(100) C₅Ta₂WZr₂ surface in C2/m, monoclinic, slab thickness = 13.8 Å / DFT-r2SCAN / WF 4.3 eV
Zr2AuC in Cmcm, (100) surface, 8.1 Å film / DFT-r2SCAN / WF 3.5 eV
(110) N₃O₂Ti₈ surface in C2/m, monoclinic, slab thickness = 15.1 Å / vdW-DF2 / WF 4.0 eV
(100) Al₅SrZn₂ surface in Immm, orthorhombic, slab thickness = 10.4 Å / DFT-PBEsol / WF 3.8 eV
(010) NbW surface in Cmmm, orthorhombic, slab thickness = 6.8 Å / DFT-HSE06 / WF 4.8 eV
(001) Co₇Ti₂ surface in Fmmm, orthorhombic, slab thickness = 17.4 Å / DFT-r2SCAN (remark: doubtful) / WF 4.6 eV
(110) AlW surface in P4/nmm, tetragonal, slab thickness = 11.5 Å / rev-vdW-DF2 / WF 4.9 eV
(0001) As₈Pd₃Rh surface in R3̄, rhombohedral, slab thickness = 6.9 Å / DFT-PBEsol (remark: doubtful: the cells may differ in a second way, such as a distortion that only some of them made, so their differences needn't come from the stated change) / WF 4.8 eV
Mn3Pd7 in C2/m, (100) surface, 13.6 Å film / DFT-PBEsol (remark: not the ground state) / WF 4.5 eV
(100) AsIn₂Pd₃ surface in Cmc2₁, orthorhombic, slab thickness = 5.8 Å / BEEF-vdW (remark: doubtful: the cells may differ in a second way, such as a distortion that only some of them made, so their differences needn't come from the stated change) / WF 4.6 eV
(001) CuPdSn surface in I4/mmm, tetragonal, slab thickness = 6.8 Å / r²SCAN+SOC (remark: doubtful) / WF 4.6 eV
(112̄0) Al₂Co₂Cu₃ surface in R3m, rhombohedral, slab thickness = 5.2 Å / DFT-r2SCAN / WF 4.2 eV
Mn₂Pt₅Zn, (100)-oriented film, film thickness ~8 Å, {110}-oriented with respect to the parent cubic axes, Cr in place of the outermost Mn / DFT-HSE06 / WF 4.7 eV
(101̄1) Co₄Pd surface in R3̄m, rhombohedral, slab thickness = 4.4 Å / optPBE-vdW / WF 4.8 eV
(101̄0) Al₄CuNi surface in P3̄m1, trigonal, slab thickness = 4.9 Å / DFT-PBEsol / WF 4.4 eV
(101̄1) Bi₄MgRh₂ surface in R3̄m, rhombohedral, slab thickness = 7.7 Å / HISS / WF 4.4 eV
Pd3Ge4 in R-3m, (11-20) surface, 3.9 Å film / DFT-HSE06 / WF 4.9 eV
(010) Ag₅AuZn₆ surface in Cmmm, orthorhombic, slab thickness = 19.7 Å / DFT (LDA) / WF 4.6 eV
Sr2CaAg6, (10-10) film, about 7 Å thick ({11-20} on the underlying hexagonal axes), with Au for the outermost Ag / DFT-HSE06 (remark: doubtful: the k-mesh, or the interpolation on it, may be too coarse) / WF 3.3 eV
(110) LiNbOsSn surface in F4̄3m, cubic, slab thickness = 13.4 Å / DFT-r2SCAN / WF 3.9 eV
(100) Ca₂Cu₂Sn surface in C2/c, monoclinic, slab thickness = 14.1 Å / DFT-PBEsol / WF 2.6 eV
ordered W₀.₄Mo₀.₆Se₂, Ta substitutional on Mo (Ta_Mo) (site 3 of 3) in a sheet, 11.1% Ta-doped / DFT-PBEsol / WF 5.4 eV
(112̄0) CoCu₂Ni surface in R3m, rhombohedral, slab thickness = 5.0 Å / DFT-PBEsol / WF 4.5 eV
Ti2VO6 in Pnnm, (001) surface, 12.4 Å film / DFT-PBEsol / WF 3.9 eV